{"formula": "InGaZnO4 (amorphous, low density, 5.24 g/cm³)", "case": "In atom (bonded to 4 O at 1.99 to 2.14 Å), non-defective cell, melt-quench realization 3", "xc": "r2SCAN", "remark": "such values missed their lab check, which had only other elements; a learned potential made the glass", "¹¹⁵In nuclear quadrupole coupling constant (C_Q) [MHz]": -297, "electric-field-gradient (EFG) asymmetry η": 0.89}